1. the reaction N2H4* → NH2NH* + H* on Ru(0001) precovered with 2.9 PF3 per nm², 1.02 nm² cell: harmonic transition-state theory on RPBE//rev-vdW-DF2 log10 of the forward rate constant in s⁻¹ at 200 °C 4.2, log10 of the forward rate constant in s⁻¹ at 300 °C 5.8, log10 of the forward rate constant in s⁻¹ at 400 °C 6.9, common logarithm of the rate constant of the back reaction in s⁻¹ per site, at 300 °C and unit coverages 1.0
2. reaction Ir(MeCp)(cod)* → Ir(cyclo[CCH2CH2CHCHCH2CH2CH])(MeCp)* + H* on Ir(111) precovered with 7.4 O per nm², 1.61 nm² cell, cod: 1,5-cyclooctadiene: harmonic transition-state theory on RPBE//rev-vdW-DF2 (remark: includes a transfer of charge that depends on the cell, and is probably overstated; may be too fast, as any rise to the separated fragments isn't counted; the reactant is unbound in this method, so this means little) log10 of the forward rate constant in s⁻¹ at 200 °C -6.3, log10 of the forward rate constant in s⁻¹ at 300 °C -2.9, log10 of the forward rate constant in s⁻¹ at 400 °C -0.6
3. bond scission of adsorbed RhCl(PF3) that gives Rh(PF3)* and Cl* on rhodium (100): harmonic transition-state theory on r2SCAN+rVV10//rev-vdW-DF2 (remark: the same calculation in rev-vdW-DF2 missed its lab check on barriers) log10 of the forward rate constant in s⁻¹ at 200 °C 11.7, log10 of the forward rate constant in s⁻¹ at 300 °C 11.8, log10 of the forward rate constant in s⁻¹ at 400 °C 11.9
4. reaction Mo(CH2CHCH2)Cp(CO)2* → Mo(CH2CHCH2)Cp(CO)* + CO* on Mo(321) precovered with 10.8 O per nm², cell cross-section 1.67 nm^2: harmonic transition-state theory on optB88-vdW//rev-vdW-DF2 (remark: the same calculation in rev-vdW-DF2 missed its lab check on clean surfaces' barriers; an adsorbed state may be short-lived; it may split as it lands; the barrier may be far too high, as the path may not begin at the reactant's lowest pose; the saddle has no imaginary mode on a rigid slab; may be too fast, as any rise to the separated fragments isn't counted) log10 of the forward rate constant in s⁻¹ at 200 °C -6.5, log10 of the forward rate constant in s⁻¹ at 300 °C -3.7, log10 of the forward rate constant in s⁻¹ at 400 °C -1.7
5. the reaction CH3O* → CH3* + O* on Si/Ti-terminated C54-TiSi2(131) (axes a < b < c): harmonic transition-state theory on r2SCAN+rVV10//rev-vdW-DF2 (remark: the same calculation in rev-vdW-DF2 missed its lab check on barriers) log10 of the forward rate constant in s⁻¹ at 200 °C -2.4, log10 of the forward rate constant in s⁻¹ at 300 °C 0.1, log10 of the forward rate constant in s⁻¹ at 400 °C 1.9, common logarithm of the rate constant of the back reaction in s⁻¹ per site, at 300 °C and unit coverages -10.5
6. the reaction RuH2(PF3)4* → RuH2(PF3)3* + PF3* on Al/Ru-terminated RuAl(110): harmonic transition-state theory on RPBE//rev-vdW-DF2 (remark: a pose with a barely broken bond is lower; only an estimate, as no saddle converged; the reactant is unbound in this method, so this means little) log10 of the forward rate constant in s⁻¹ at 200 °C 6.8, log10 of the forward rate constant in s⁻¹ at 300 °C 7.8, log10 of the forward rate constant in s⁻¹ at 400 °C 8.5